Calculated properties

Compound	Symmetry	Case	Method	Maximum atom-resolved spin moment [μB]
SnNiErLi	F$\bar{4}$3m	-	DFT-r2SCAN	2.870
Ga$_6$P$_3$As$_2$Sb	Pm	neutral vacant gallium site (site 1 of 6), 24-site supercell	r²SCAN+D3(BJ)	0.237